## clean Si(001)-2×1, band of the bend of SiH bonded to two Cl and Si (the higher in wavenumber of 2 such; one mode per cell) at the reacting site after the step SiH2Cl2(g) → SiHCl2* + H* (at the two atoms of one dimer (bare Si and bare Si)), 2.4 nm² cell
r2SCAN+rVV10 results
remark: not checked against measurements; this method's intensities are noisy on Si and Ge, and weak ones by twofold or more; the product may have lower forms
absolute IR intensity A per cell (E-field perpendicular to the surface): 0.1 km/mol

## α-cristobalite SiO2(101) with 4.9 single silanols per nm², band of the skeletal bend at Si bonded to C and three O (mixed with the skeletal bend at C bonded to two C and Si; skeletal bend at CH bonded to two C; one mode per cell) at the reacting site after the step O-H* + SiPh(OMe)3 → O-SiPh(OMe)2* + MeOH, 1.6 nm² cell
PBEsol results
remark: not checked against measurements; the product may have lower forms
absolute IR intensity A per cell (E-field perpendicular to the surface): 0.6 km/mol